Calculated properties

Yb<sub>2</sub>Si<sub>5</sub>N<sub>8</sub> (Pmn2<sub>1</sub>, no. 31) by DFT (r2SCAN) → density 5.62 g/cc, energy above the convex hull of competing phases 29 meV per atom, E<sub>coh</sub> 5.73 eV/atom
AgAlSiTe<sub>4</sub> (I-4, no. 82) by r2SCAN+rVV10 → magnetization M 0.00 μ_B/atom